DFT results

r²SCAN+rVV10 run on adatom on Ru(0001), added Ru atom (originally bonded to 3 Ru) carrying 4 CO, periodic surface cell, 1.57 nm² in area (remark: a state may be metastable; its electronic state is in doubt) finished: Bader partial charge on the ruthenium atom = 0.67 e, total net charge on the ligands (Bader) = -1.59 e, outward movement of the Ru atom = 0.50 Å, shortest Ru–surface bond length = 2.61 Å, number of remaining Ru–surface bonds = 3